Calculated properties

| Compound | Symmetry | System | Theory | Remark | Smallest-magnitude principal value of the ⁶⁹Ga hyperfine tensor [MHz] | Middle principal value of A(⁶⁹Ga) by magnitude [MHz] | ⁶⁹Ga principal hyperfine coupling constant (largest in magnitude) [MHz] |
|---|---|---|---|---|---|---|---|
| monoclinic gallium(III) oxide | - | Li–vacancy complex (LiGa–VO), charge +2, spin 1, on the Ga site with 4 O at a mean 1.84 Å and the O site with 3 Ga at a mean 1.91 Å, about Cs symmetry, nucleus: Ga with 6 O at 1.94 to 2.12 Å, 3.45 Å from the atom with the most spin, mean of 2 alike | HSE06 hybrid DFT | the isotropic part lacks core polarization | -5.75 | -6.31 | -6.50 |
| wurtzite gallium nitride | P6_3mc | Ca–In complex (CaGa–InGa), charge 0, spin 1/2, about C1 symmetry, nucleus: Ga with 4 N at 1.93 to 1.95 Å, 4.66 Å from the atom with the most spin | HSE06 hybrid DFT | the isotropic part lacks core polarization | -2.15 | -11.4 | -11.6 |